Computed values

Compound & Case & Theory & Result \\
\hline
gaseous SiCl3Br⁺ & doublet, cation of: bromotrichlorosilane & ωB97X-D3(BJ) & highest Hirshfeld spin population on one Cl atom 0.30; Hirshfeld spin population on the Br atom 0.69 \\
gaseous TaCl4(OPh)⁺ & doublet, cation of: tetrachloro(phenoxo)tantalum & ωB97X-D3(BJ) & highest Hirshfeld spin population on one Cl atom 0.01; Hirshfeld spin population on the phenoxo ligand 0.97 \\
gaseous TaCl5(OH2)⁻ & doublet, anion of: aquapentachlorotantalum & ωB97X-D3(BJ) & highest Hirshfeld spin population on one Cl atom 0.07; Hirshfeld spin population on the aqua ligand 0.02 \\